| crystal | space group | method | remark | result |
|---|---|---|---|---|
| NiIrGe2 | P21/m | HISS+SOC | - | calculated energy gap 0.00 eV |
| Pb4SnSe2Te3 | R-3m, rhombohedral | DFT-r2SCAN | doubtful | mh* (harmonic average over directions) 0.110 m_e |